Computed values

Q: What does optB88-vdW//rev-vdW-DF2 give for CHNC adsorbed on the Al/Ru termination of RuAl(110) (remark: the same calculation in rev-vdW-DF2 missed its lab check)?
A: The formation energy (gas-phase references: CH₄, NH₃, H₂) is 3.32 eV.